DFT results

amorphous form of InGaZnO4, Ga atom (bonded to 4 O; 3.18 Å from the defect) at an O vacancy holding one H (charge +1; as H on metal; the missing O was bonded to 2 Ga and 1 Zn; nearest metals Zn at 2.2 Å, Ga at 2.2 Å, Ga at 2.4 Å, Zn at 2.8 Å and Ga at 3.2 Å) by r2SCAN (remark: such values missed their lab check; a learned potential made the glass) => nuclear quadrupole coupling constant C_Q of ⁷¹Ga -18.1 MHz, quadrupole asymmetry parameter η 0.88